DFT results

Formula; Space group; Method; Result
Bi5CuS8; C2; r2SCAN meta-GGA; "Cu-site Vzz 1.89 ×10²¹ V/m²; asymmetry parameter of the electric field gradient at Cu 0.45; magnitude of the Cu quadrupole coupling constant 10.1 MHz; highest NQR transition frequency for Cu 5.20 MHz"
MgPd2In4; R-3m; r2SCAN meta-GGA; compression modulus 64 GPa